First-principles data

| Formula | Symmetry | System | Functional | Remark | Result |
|---|---|---|---|---|---|
| GaN | - | Ge-Mn pair (Ge_Ga–Mn_Ga), charge 0, spin 5/2, about C1 symmetry, nucleus: Ga with 4 N at 1.91 to 1.96 Å, 3.18 Å from the atom with the most spin, the higher in isotropic coupling's size of 2 such | PBEsol on HSE06 geometries | - | e²qQ/h for ⁶⁹Ga -8.65 MHz; atomic spin population (Voronoi partitioning) 0.011 electrons |
| the gas-phase dissociative ionization e⁻ + Pt(CO)3(NMe3) → Pt(CO)3⁺ + NMe3 + 2 e⁻ | - | - | PBE0-D3(BJ)//ωB97X-D3(BJ) | not checked against measurements | reaction threshold energy from thermochemistry at 0 K 8.99 eV |
| rhombohedral GaInZnO4 | R3m | Nb on the Ga site (Nb_Ga), ordered model, charge +2, no free-carrier scattering, 1e20 defects/cm³ | r2SCAN + T-matrix and Boltzmann transport | this method missed its lab check on dopants that give free carriers; the defect's scattering is probably a little low; the real, disordered material conducts heat much less well | phonon thermal conductivity parallel to the c-axis at T = 300 K 16.1 W/m-K |
| MgAl2O4 (amorphous) | - | one H2O molecule, at one cell's bottleneck, centred 1.09 Å from the nearest atom of the undisturbed glass, closest contact H to O 1.47 Å | rev-vdW-DF2 on r2SCAN+rVV10 geometries | not checked against measurements; a learned potential made the glass; bonds of the glass change; for the intact gas, which may also react with the glass; the gas reacts beyond the saddle | permeation barrier (highest point on the lowest-barrier path through the glass, relative to the free gas) 2.81 eV; migration energy Em (deepest site to the peak of the lowest-barrier path across the glass) 2.88 eV |
| AlN | - | Ca-Ge pair (Ca_Al–Ge_Al), charge 0 | r²SCAN | - | atoms-in-molecules (AIM) charge of one nitrogen atom 1.3 Å from the defect's center -2.05 e; atoms-in-molecules (AIM) charge of one nitrogen atom 2.4 Å from the defect's center -2.15 e; atoms-in-molecules (AIM) charge of one nitrogen atom 2.5 Å from the defect's center -2.15 e; avg. Bader charge (2 N sites, 2.7 Å from defect center) -2.33 e; atoms-in-molecules (AIM) charge of one nitrogen atom 3.3 Å from the defect's center -2.15 e; atoms-in-molecules (AIM) charge of one nitrogen atom 3.4 Å from the defect's center -2.41 e |
| α-Al2O3 | - | N-Y pair (N_O–Y_Al), charge 0, spin 1/2, about C1 symmetry, nucleus: N with 3 Al at 1.88 to 1.99 Å and 1 Y at 2.31 Å, part of the defect and with the most spin | PBEsol on HSE06 geometries | - | ¹⁴N isotropic hyperfine coupling constant 17.7 MHz; nitrogen-14 anisotropic hyperfine parameter (A∥ − a)/2 35.0 MHz; ¹⁴N nuclear quadrupole coupling constant 5.52 MHz; atomic spin population (Voronoi partitioning) 0.762 electrons |
| the reaction Ti(N(CH3)2)2Cl2* → Ti(N(CH3)2)2Cl* + Cl* on Si-terminated C54-TiSi2(111) precovered with 7.3 CH3 per nm² | - | 1.36 nm² cell | harmonic transition-state theory on optB88-vdW//rev-vdW-DF2 | the same calculation in rev-vdW-DF2 missed its lab check on clean surfaces' barriers; the layer has a lower arrangement that the search missed; the surface itself rearranges; counts from the reactant's rearranged layer; the top may be too high, as its layer is in a higher form than the reactant's; may include a further rebuilding of the surface; may be too fast, as any rise to the separated fragments isn't counted | base-10 logarithm of the reaction probability per incident gas molecule at 300 °C, if not blocked by the layer -13.9 |
| Ir(c-CCHCHCHCH)(CH2CHCHCH2)* → Ir(CH2CHCHCH2)* + c-CCHCHCHCH* on Ir(100) | - | - | harmonic transition-state theory on RPBE//rev-vdW-DF2 | an adsorbate's ring lies on the surface, and has nearly left its metal | log10 of the rate constant of the forward reaction in s⁻¹ at 200 °C 4.0; log10 of the rate constant of the forward reaction in s⁻¹ at 300 °C 5.5; log10 of the rate constant of the forward reaction in s⁻¹ at 400 °C 6.6 |
| orthorhombic HfO2 | Pca21 | Sc on the Hf site (Sc_Hf), charge +1, spin 1, about C1 symmetry, nucleus: O with 1 Sc at 2.15 Å and 2 Hf at 2.23 to 2.25 Å, with the most spin, mean of 2 alike | r2SCAN on HSE06 geometries | a lower, rearranged state exists; the electron may be partly the host's own; in a test radical the isotropic part was over 25% off the all-electron value | ¹⁷O isotropic hyperfine coupling constant -43.6 MHz; electron–nuclear dipolar coupling constant T for ¹⁷O (A∥ = A_iso + 2T) -53.6 MHz |
| 3C-SiC | F-43m | Ir on Si's site, 3C polytype, charge 0, spin 1/2, about Cs symmetry, nucleus: C with 4 Si at 1.88 to 1.89 Å, 4.77 Å from the atom with the most spin, mean of 2 alike, the 2nd highest in isotropic coupling's size of 4 such | r2SCAN on HSE06 geometries | probably depends on the cell's size | atomic spin population (Voronoi partitioning) 0.009 electrons |
| antiferrodistortive TiSrO3 | - | Al-vacancy pair (Al_Ti–V_O), charge +2, spin 1/2, on the O site with 4 Sr and 2 Ti at a mean 2.49 Å, about C1 symmetry, nucleus: O with 1 Al at 1.85 Å, 1 Ti at 2.28 Å and 4 Sr at 2.70 to 2.93 Å, with the most spin, mean of 2 alike | DD-PBE0 on HSE06 geometries | some of the distortion may be the host's own | ¹⁷O isotropic hyperfine coupling constant -42.5 MHz; electron–nuclear dipolar coupling constant T for ¹⁷O (A∥ = A_iso + 2T) -73.1 MHz; eQV_zz/h at the ¹⁷O nucleus -7.25 MHz; atomic spin population (Voronoi partitioning) 0.463 electrons |
| amorphous Ga-Zn mixed oxide with a molar Ga-to-Zn ratio of 5:1 | - | nearest metal to an H on metal at an O vacancy holding two H (charge 0) | r2SCAN ΔSCF | not checked against measurements; a learned potential made the glass; some sites include a lasting rearrangement of the glass | Ga 2p XPS binding energy shift from the gallium average of the defect-free film, mean of the 6 sites coordinated to 4 O and 1 H -0.25 eV |
| monoclinic ZrO2 | P21/c | F-La pair (F_O–La_Zr), charge +1, spin 1/2, on the O site with 3 Zr at a mean 2.09 Å, about C1 symmetry, nucleus: Zr with 7 O at 2.03 to 2.47 Å, 2.06 Å from the atom with the most spin | HSE06 | a lower, rearranged state exists; the isotropic part lacks core polarization | ⁹¹Zr anisotropic hyperfine coupling constant b (A∥ = a + 2b) 0.86 MHz |
| β-Si3N4(0001) surface with 6.0 NH2 and 6.0 NH groups per nm² | - | intact adsorbed 2,2,6,6-tetramethyl-3,5-heptanedione (enol), coverage 0.67 per nm² | r2SCAN on r2SCAN+rVV10 geometries | - | change in vacuum level on adsorption (after minus before) -0.08 eV |
| Se at the Σ9 (114)[1-10] symmetric tilt grain boundary in bcc Mo | - | one solute atom per 0.84 nm² | PBEsol | the same calculation in r2SCAN missed its lab check | solute segregation energy to the lowest-energy site from a substitutional site in bulk Mo (negative if bound) -1.64 eV |
| amorphous Ga-Zn mixed oxide with a molar Ga-to-Zn ratio of 1:5 | - | O atom (bonded to 4 Zn; 3.09 Å from the defect) at interstitial H (charge +1; as a hydroxyl; nearest metals Zn at 2.4 Å, Zn at 2.5 Å, Zn at 2.5 Å, Zn at 2.6 Å and Zn at 2.6 Å) | LAK on r2SCAN geometries | such values missed their lab check; a learned potential made the glass | ¹⁷O quadrupolar coupling constant C_Q 1.00 MHz |
| amorphous In-Ga-Zn oxide (In:Ga:Zn = 1:4:1) | - | Zn atom (bonded to 4 O; 2.87 Å from the defect) at an O vacancy (charge +2; the missing O was bonded to 2 Ga and 2 Zn; nearest metals Ga at 2.0 Å, Zn at 2.4 Å, Ga at 2.8 Å, Zn at 2.9 Å and Zn at 3.3 Å) | HSE06 on r2SCAN geometries | such values missed their lab check; a learned potential made the glass | nuclear quadrupole coupling constant C_Q of ⁶⁷Zn 20.5 MHz |
| amorphous Ga-Zn mixed oxide with a molar Ga-to-Zn ratio of 1:2 | - | O atom (bonded to 1 Ga and 2 Zn at 1.81 to 1.98 Å) (the lower in coupling of 2 such), defect-free, quenched sample 4 | r2SCAN with semicore states | such values missed their lab check; a learned potential made the glass | ¹⁷O quadrupolar coupling constant C_Q 4.60 MHz |
| reaction Ru(EtCp)(dmpd)* → Ru(CH3C(CH2)CHC(CH2)CH2)(EtCp)* + H* on Ru(10-15) precovered with 1.2 (EtCp) per nm² | - | 1.69 nm² cell, dmpd: 2,4-dimethylpentadienyl | rev-vdW-DF2 | - | stretched C-H bond length in the TS geometry (bond breaking) 1.56 Å; magnitude of the imaginary frequency at the transition state in the rigid-slab approximation 584 cm-1; net Bader charge on the adsorbate in the activated complex -0.48 e; ΔE_ZPE‡ for the forward reaction -0.16 eV |
| orthorhombic NiSi | Pnma | C-N pair (both atoms off-center substitutionals on Ni sites), MnP type structure, 96-site supercell, 3.17 Å apart, on lattice sites 3.34 Å apart, sharing 1 host neighbour, C beside 4 Si and 1 Ni, N beside 3 Si and 1 Ni | r²SCAN | - | excess relaxation volume of the pair over the two separated defects combined 1.5 Å^3; maximum host-atom displacement 0.61 Å; QTAIM atomic charge q(C) -2.52 e; shortest C-Si interatomic distance 1.89 Å; displacement of C from the ideal lattice site 0.92 Å; QTAIM atomic charge q(N) -2.18 e |
| amorphous Ga-Zn mixed oxide with a molar Ga-to-Zn ratio of 1:1 | - | O atom (bonded to 2 Ga and 1 Zn at 1.84 to 2.11 Å), defect-free, quenched sample 4 | r2SCAN with semicore states | such values missed their lab check; a learned potential made the glass; the sign means little, as η is near 1 | ¹⁷O quadrupolar coupling constant C_Q -4.26 MHz |
| alpha-Ga2O3 | R-3c | W on Ga's site, charge +3 | PBEsol (partly with r2SCAN force constants) + T-matrix | not checked against measurements; the defect's scattering is probably a little low; a charged defect's resonance can depend on the cell's size | lowest frequency of resonant phonon scattering, identified from phase shifts, sharp or broad 2.6 THz |
| ZnO | - | Cu-Li pair (Cu_Zn–Li_i), charge 0 | r²SCAN | such values missed their lab check | O 1s XPS binding energy shift from the pristine host (initial-state approximation, one atom 1.8 Å away from the defect center) 0.33 eV; initial-state O 1s core-level shift (CLS) in binding energy vs. pristine bulk, mean over 2 atoms 2.1 Å from the defect centre -0.56 eV; O 1s XPS binding energy shift from the pristine host (initial-state approximation, one atom 2.6 Å away from the defect center) 0.07 eV; O 1s XPS binding energy shift from the pristine host (initial-state approximation, one atom 3.0 Å away from the defect center) 0.15 eV; initial-state O 1s core-level shift (CLS) in binding energy vs. pristine bulk, mean over 2 atoms 3.8 Å from the defect centre 0.07 eV |
| zircon-type HfSiO4 | - | La-P pair (La_Hf–P_Si), charge +1, spin 1/2, about C2v symmetry, nucleus: Hf with 8 O at 2.08 to 2.34 Å, 2.15 Å from the atom with the most spin, mean of 2 alike | r2SCAN on HSE06 geometries | not a gapped ground state in this method | atomic spin population (Voronoi partitioning) -0.005 electrons |